DFT results

| formula | space group | system | functional | remark | result | measured |
|---|---|---|---|---|---|---|
| L12 Fe<sub>3</sub>Ge | - | - | MVS | - | magnetic moment 1.95 μB/atom | saturation moment per atom 1.65 μB (cubic) |
| YGeTaO6 | P312 | -1% biaxial strain in the (0001) plane | GGA-PBEsol | - | median energy of the optical transitions 8.570 eV; energy relative to the unstrained cell 2.865 meV/atom; mean in-plane stress, positive in tension -3.533 GPa | - |
| Ga<sub>2</sub>B<sub>2</sub>N<sub>3</sub>As | Imm2 | - | r2SCAN+rVV10 | - | density 4.827 g/cm³; mean distance to the nearest neighbour 1.726 Å; lattice constant a 3.071 Å; lattice constant b 11.73 Å; lattice constant c 5.311 Å; mean distance from the Ga site to its 3 nearest neighbours 1.846 Å | - |
| Ta6HfRu | Fmmm | - | GGA-PBEsol | - | density of states within about 0.4 eV of the Fermi level 1.002 states/eV per atom | - |
| InRhNbLi | F-43m | lattice parameters set to LiNbRhAl values | r2SCAN0 | - | calculated band gap 1.91 eV | - |
| Ni<sub>5</sub>ZrHf<sub>4</sub> | P4/mmm | - | r²SCAN | - | formation energy -0.40 eV/atom | - |
| Sn<sub>4</sub>AuAgLa<sub>4</sub> | Cm | - | GGA-PBEsol | - | density 8.127 g/cm³; mean distance to the nearest neighbour 2.976 Å; lattice constant a 11.50 Å; lattice constant b 4.718 Å; lattice constant c 11.32 Å; β of the conventional cell 117.3 ° | - |
| Nb10PdPt | C2/m | - | HSE | - | formation energy -0.21 eV/atom | - |
| Ni<sub>2</sub>TiZrSi<sub>2</sub> | P-4m2 | - | SevenNet-l3i5 (machine-learned potential) | - | lowest optical phonon at the zone centre (negative if imaginary) 124.6 cm⁻¹ | - |
| Zr<sub>2</sub>Hf<sub>2</sub>Se<sub>7</sub>Te | Cm | - | r2SCAN+SOC | doubtful: it includes the strain energy of another functional's geometry | formation energy -1.49 eV/atom | - |
| Al<sub>4</sub>CdSb<sub>4</sub>Te | R3m | - | r²SCAN | doubtful: it includes the strain energy of another functional's geometry | formation energy -0.31 eV/atom | - |
| Al<sub>5</sub>Co<sub>4</sub>Mn | P4/mmm | - | SevenNet-0 (machine-learned potential) | - | lowest optical phonon at the zone centre (negative if imaginary) 90.93 cm⁻¹ | - |